* low-density a-InGaZnO4 (ρ = 5.24 g/cm³), O atom (bonded to 1 Ga and 2 Zn at 1.83 to 1.97 Å), quenched structure 6, no defects: r2SCAN meta-GGA (remark: such values missed their lab check; a learned potential made the glass) ¹⁷O quadrupole coupling C_Q (eQV_zz/h) 5.20 MHz, asymmetry parameter η of the electric field gradient tensor 0.42